r²SCAN gives delafossite YCuO2 in R-3m a valence-band separation E_v1 − E_v2 of 0.18 eV. r²SCAN+rVV10 predicts that monoclinic KAsP₂S₆ in P2₁, #4 has a valence-band separation E_v1 − E_v2 of 0.00 eV. r²SCAN predicts that rhombohedral Li₄Sc₃SbS₈ in R-3m, #166 has a valence-band separation E_v1 − E_v2 of 1.41 eV. r²SCAN+rVV10 predicts that monoclinic BaSn₂S₃ in C2/c, #15 has a valence-band separation E_v1 − E_v2 of 0.13 eV. r²SCAN+rVV10 gives monoclinic C₄H₁₂N₁₄O₂ in P2₁/c, #14 a valence-band separation E_v1 − E_v2 of 0.00 eV. r²SCAN+rVV10 gives Cs2KAuO2 in P42/mnm a valence-band separation E_v1 − E_v2 of 0.11 eV. r²SCAN predicts that kiddcreekite (Cu₆SnWS₈) has a valence-band separation E_v1 − E_v2 of 0.00 eV. r²SCAN predicts that trigonal YSiBO₅ in P3₁, #144 has a valence-band separation E_v1 − E_v2 of 0.50 eV. r²SCAN gives orthorhombic AgBiOS in Pcca, #54 a valence-band separation E_v1 − E_v2 of 0.12 eV. r²SCAN gives IrP3O9 in P-1 a valence-band separation E_v1 − E_v2 of 0.06 eV. r²SCAN+rVV10 predicts that orthorhombic Na₈As₂Te in Immm, #71 has a valence-band separation E_v1 − E_v2 of 0.17 eV. r²SCAN+rVV10 predicts that RbCu2Sc3Te6 in C2/m has a valence-band separation E_v1 − E_v2 of 0.45 eV. r²SCAN+rVV10 predicts that triclinic AuAlBr₃Cl in P1, #1 has a valence-band separation E_v1 − E_v2 of 0.77 eV. r²SCAN predicts that monoclinic Ag₅Br₂F₃ in C2/m, #12 has a valence-band separation E_v1 − E_v2 of 0.08 eV. r²SCAN predicts that CsNaThO3 in P21/m has a valence-band separation E_v1 − E_v2 of 0.08 eV. r²SCAN gives cubic lead hafnate a valence-band separation E_v1 − E_v2 of 0.00 eV.